First-principles data

Formula	Space group	System	Functional	Remark	Result
Ni2Al3 intermetallic	P-3m1, trigonal	N at a vacancy of Ni near Ni on Al's site, one Al(2d) atom replaced	LAK + defect scattering theory	not checked against measurements; another form has nearly the same energy	orientationally averaged specific residual resistivity (dilute limit) 41.0 μΩ cm per at.%
Al3Hf intermetallic	I4/mmm, tetragonal	vacancy–O complex (V_Hf–O_i), Al3Ti-type structure	PBEsol + defect scattering theory	not checked against measurements	orientationally averaged specific residual resistivity (dilute limit) 36.8 μΩ cm per at.%
Al8Mo3 intermetallic	C2/m, monoclinic	vacancy–N complex (V_Al–N_i), vacant Al 4i site, closest neighbor Mo (2.55 Å), cell angle β = 101°	RPBE + defect scattering theory	not checked against measurements; only the initial slope, as a whole at.% may add far less	orientationally averaged specific residual resistivity (dilute limit) 172 μΩ cm per at.%
TiSi (titanium silicide)	Pnma, orthorhombic	P on Si's site near Si on Ti's site	r²SCAN + defect scattering theory	not checked against measurements; only the initial slope, as a whole at.% may add far less	orientationally averaged specific residual resistivity (dilute limit) 70.2 μΩ cm per at.%; Δρ0,a/c in the dilute limit 74.1 μΩ cm per at.%; b-axis residual resistivity per atomic percent in the dilute limit 64.4 μΩ cm per at.%; dilute-limit defect resistivity per at.% for current along c 72.1 μΩ cm per at.%